Simulation summary

We ran r²SCAN on Ba4Al3Si in Pmm2 and found that its intraband plasma frequency is 0.83 eV, its rms Fermi velocity ⟨v_F²⟩^(1/2) is 1.73 ×10⁵ m/s, its λ × ρ0 is 141 ×10⁻¹⁶ Ω m², its lowest plasma frequency ωp is 0.65 eV, its largest principal plasma frequency is 1.10 eV and its ρ × λ (best axis) is 93.0 ×10⁻¹⁶ Ω m².
We ran r²SCAN+rVV10 on ZrSiTe4 in Cmc21, #36 and found that its bulk elastic modulus is 30 GPa.
We ran r²SCAN on Cs4(HSeO4)2(H3AsO4)(SeO4) in P21 and found that its ⟨q_Bader⟩(Cs) is 0.92 e, its ⟨q_Bader⟩(H) is 0.65 e, its ⟨q_Bader⟩(As) is 2.82 e, its ⟨q_Bader⟩(Se) is 2.93 e and its ⟨q_Bader⟩(O) is -1.16 e.
When CaYPt10 in Pmmm, #47 is calculated with r²SCAN, the ⟨q_Bader⟩(Ca) is 1.51 e, the ⟨q_Bader⟩(Y) is 1.98 e and the ⟨q_Bader⟩(Pt) is -0.35 e.
When CsAs3O8 in C2/c is calculated with r²SCAN, the me* at 2° from c is 0.47 m_0, the me* along b is 0.48 m_0 and the CB effective mass me* at 2° from the a* direction is 0.63 m_0.
We ran r²SCAN on MgRhZn4 in F-43m, #216 and found that its distance between nearest zinc atoms is 2.46 Å, its minimum rhodium–zinc bond distance d_min is 2.89 Å and its minimum magnesium–zinc bond distance d_min is 2.90 Å.
When BiCu2InSe4 in I-42m, #121 is calculated with r²SCAN shifted to the HSE06 gap + spin-orbit coupling, the computed excess of the optical onset over the energy gap is 0.35 eV, the optical absorption edge at 10 μm⁻¹ (direct transitions only) is 1.53 eV, the 589 nm absorption coefficient due to k-conserving transitions is 22 per μm and the ideal PCE at 0.5 μm absorber thickness (direct transitions only) is 20.9 %.
We ran r²SCAN on Ba4VN4 in P-1 and found that its 24 component of the elastic stiffness tensor in Voigt notation is -15.4 GPa, its 25 component of the elastic stiffness tensor in Voigt notation is -5.0 GPa, its 26 component of the elastic stiffness tensor in Voigt notation is -0.8 GPa, its 34 component of the elastic stiffness tensor in Voigt notation is -6.7 GPa, its 35 component of the elastic stiffness tensor in Voigt notation is -4.2 GPa and its 36 component of the elastic stiffness tensor in Voigt notation is -5.7 GPa.
We ran HSE06 on Ag4ZnF6 in P4/mnc, #128 and found that its computed band gap is 2.52 eV.
We ran r²SCAN+U on Fe2P2O7 in C2/m, #12 and found that its net magnetic moment μ is 0.00 μB/atom.
We ran r²SCAN on TiNb2Au in P4mm, #99 and found that its volume per atom is 17.4 Å^3/atom.
When the 121Sb Mössbauer spectrum of AcGeSbO6 in P-31c is calculated with r²SCAN, the Sb IS vs. InSb is 8.03 mm/s, the Sb Mössbauer quadrupole coupling constant e²qQ is -1.40 mm/s, the Sb-site Vzz is 3.20 ×10²¹ V/m² and the asymmetry parameter η of the Sb EFG tensor is 0.00.
We ran HSE06 on In2TeS2 in I41md, #109 and found that its computed band gap is 2.51 eV.
We ran r²SCAN on Rh2Ga in Pnma, #62 and found that its hyperbolic bandwidth is 0.00 eV and its average imaginary part of the interband relative permittivity (800–2500 nm) is 56.
When FrBa2Zn2F9 in R3m, #160 is calculated with r²SCAN, the 5p orbital population per Ba atom (occupied states) is 6.0, the band center ε_5p − E_VBM of occupied Ba states is -9.78 eV, the 3d orbital population per Zn atom (occupied states) is 10, the band center ε_3d − E_VBM of occupied Zn states is -2.98 eV, the 2p orbital population per F atom (occupied states) is 5.8 and the band center ε_2p − E_VBM of occupied F states is -2.10 eV.
When YCoIrSi2 in I-4m2 is calculated with r²SCAN, the unscreened Drude plasma energy is 4.21 eV, the minimum Drude plasma frequency over polarization directions is 3.59 eV, the first (lowest) plasmon energy is 17.81 eV, the −Re(ε)/Im(ε) at a wavelength of 633 nm is 0.14, the solar absorptance of an opaque sample is 45 % and the luminous transmittance T_lum for a 10 nm thin film is 36 %.